r²SCAN+rVV10 gives the PdTe2–MoS2 monolayer interface an unrelaxed separation energy per unit area of 0.289 J/m2, an interlayer spacing at the contact of 3.409 Å, a contact work function of 4.797 eV and an E_vac(with sheet) − E_vac(without sheet) of 0.097 eV.
r²SCAN+rVV10 with HSE06 band edges predicts that Pm-3m FeCo(110) on I23 Bi12SiO20(110) (remark: this method failed a lab check: a barrier's change between two metals on one substrate) has a hole barrier height of 1.91 eV.
r²SCAN+rVV10 with HSE06 band edges gives a Pmmn Cu3Sn (100) contact on P-3m1 ZrS2 (0001) (remark: this method failed a lab check: a barrier's change between two metals on one substrate) an electron barrier height of 0.21 eV and a hole barrier height of 1.46 eV.
r²SCAN with HSE06 band edges predicts that Ca2In deposited on InAlAs2 (001) (remark: this method failed its lab check) has an electron barrier height of 0.09 eV and a hole barrier height of 1.27 eV.
HSE06+SOC predicts that Cd0.125Mg0.875S/Hg0.25Mg0.75S on GaAs(001) has a CBO (Hg0.25Mg0.75S relative to Cd0.125Mg0.875S) of -0.724 eV, a VBO (Cd0.125Mg0.875S relative to Hg0.25Mg0.75S) of -0.446 eV, a calculated E_g(Cd0.125Mg0.875S) of 4.050 eV and a calculated E_g(Hg0.25Mg0.75S) of 2.880 eV.
r²SCAN gives LaNi3 deposited on β-Ga2O3 (-201) an interfacial energy of -2.52 J/m2.
r²SCAN with HSE06 band edges gives the Bi3Tl/a-HfO2 interface (remark: a learned potential made the glass; doubtful) a hole barrier height of 3.671 eV.
r²SCAN+rVV10 gives the Pm-3m ScRh3 (100)/F-43m ScNiBi (100) interface (remark: this method failed a lab check: work of separation) a work of separation per unit area of 3.35 J/m2.